{"formula": "wurtzite ZnO", "sg": "P63mc", "case": "K on Zn's site, charge 0, spin 1/2, about Cs symmetry, nucleus: Zn with 4 O at 1.93 to 2.04 Å, 2.04 Å from the atom with the most spin, mean of 2 alike", "xc": "PBEsol on HSE06 geometries", "remark": "another electronic state than HSE06's; the isotropic part lacks core polarization", "a_iso(⁶⁷Zn) [MHz]": -9.42, "axial hyperfine parameter b(⁶⁷Zn) (where A∥ = a + 2b) [MHz]": -1.22}